crystal & space group & functional & remark & result \\
\hline
Pt$_{6}$MnMo & P4/mmm, tetragonal & r2SCAN & - & g(E$_{F}$) 0.54 per eV per atom \\
Ru$_{3}$CrP$_{2}$ & Pmc2$_{1}$, orthorhombic & r2SCAN & - & largest spin magnetic moment in an atom-centered sphere 2.93 μB; average spin splitting in the highest 1 eV of occupied states 0.037 eV; splitting between spin-up and spin-down bands averaged over the bottom 1 eV of empty states 0.048 eV; highest degree of spin polarisation of an electric current 12 %; min E(other magnetic orders) − min E(altermagnetic orders) 34 meV per magnetic atom \\
PaK$_{3}$F$_{8}$ & I4/mmm, tetragonal & r2SCAN & - & stiffness matrix element C$_{11}$ 58.0 GPa; stiffness matrix element C$_{12}$ 27.1 GPa; stiffness matrix element C$_{13}$ 24.6 GPa; stiffness matrix element C$_{33}$ 64.6 GPa; stiffness matrix element C$_{44}$ 20.0 GPa; stiffness matrix element C$_{66}$ 21.1 GPa \\
Ni$_{4}$CaSi$_{6}$ & I$\bar{4}$2m, tetragonal & r2SCAN & - & unsigned quadrupole coupling constant (QCC) of Ni 6.14 MHz; maximum nickel nuclear quadrupole resonance (NQR) frequency 3.36 MHz \\
NpY$_{3}$Na$_{4}$S$_{8}$ & R$\bar{3}$m, rhombohedral & r2SCAN & - & conduction-band effective mass parallel to the ab plane 0.45 m_0; electron effective mass m$_{e}$* along the c direction 0.76 m_0 \\
ZnPd$_{2}$Ti$_{2}$ & P4/mbm, tetragonal & r2SCAN & - & Re(ε) at 633 nm -3.8; imaginary part of the dielectric constant at a wavelength of 633 nm 27 \\
BiNi$_{2}$La$_{5}$ & I4/mcm, tetragonal & r2SCAN & - & distance between the nearest lanthanum and nickel atoms 3.03 Å; distance between the nearest lanthanum and bismuth atoms 3.49 Å \\
AlGa$_{4}$Ag$_{2}$ & R$\bar{3}$m, rhombohedral & r2SCAN & - & average net Bader charge per Ag atom -0.13 e; average net Bader charge per Ga atom -0.15 e; average net Bader charge per Al atom 0.85 e \\
Ni2MnTe3 & P21/m & r2SCAN+rVV10 & metallic, and in good metals electrons carry most of the heat & Pugh's ratio B/G 1.88; v$_{l}$ 2.77 km s⁻¹; transverse elastic wave velocity v$_{t}$ 1.55 km s⁻¹; Debye velocity 1.72 km s⁻¹; Debye temperature T$_{D}$ 183 K; minimum lattice contribution to the thermal conductivity 0.42 W/m·K \\
Re$_{4}$ThSi$_{2}$ & Pnnm, orthorhombic & r2SCAN & - & DOS at E$_{F}$ with SOC 0.38 per eV per atom \\
PtAgTeO$_{6}$ & C2/c, monoclinic & r2SCAN & - & compression modulus 110 GPa \\
BiPd$_{2}$Y & Fm$\bar{3}$m, cubic & r2SCAN & - & interband contribution to ε$_{2}$ at 0.5 eV 32; interband contribution to ε$_{2}$ at 0.75 eV 34; interband contribution to ε$_{2}$ at 1 eV 28; interband contribution to ε$_{2}$ at 1.25 eV 25; interband contribution to ε$_{2}$ at 1.5 eV 35; interband contribution to ε$_{2}$ at 2 eV 15 \\